Computed values

- (101̄4) MnCl₂, reaction Mn* + 2 Cl* + 2 CH3SH(g) → Mn vacancy + Mn(SCH3)2(g) + 2 HCl(g) at a top Mn atom (originally bonded to 5 Cl), 1.58 nm² surface cell: r²SCAN+rVV10 (remark: this method missed its lab check on which materials etch) ΔE_rxn per atom removed (overall reaction) 4.29 eV
- crystalline FeCl₂ (space group C2/m), etch reaction FeCl2(s) + 2 NH3(g) → FeCl2(NH3)2(g): r²SCAN+rVV10 ΔE_rxn per atom removed (overall reaction) -0.02 eV
- β-ZrF₄(100) with one added ZrF₄ unit, reaction Zr* + 4 F* + 2 iPrOH(g) → ZrF2(OiPr)2(g) + 2 HF(g) at the added Zr atom (originally bonded to 6 F), 1.54 nm² surface cell: r²SCAN+rVV10 (remark: this method missed its lab check on which materials etch) ΔE_rxn per atom removed (overall reaction) 2.82 eV
- ZnF2(101), reaction Zn* + 2 F* + Al(CH3)3(g) → Zn vacancy + ZnF(CH3)(g) + AlF(CH3)2(g) at a top Zn atom (originally bonded to 5 F), 1.32 nm² cell: HSE06-D3(BJ)//r²SCAN+rVV10 (remark: r2SCAN+rVV10 missed its lab check on which materials etch) ΔE_rxn per atom removed (overall reaction) 2.00 eV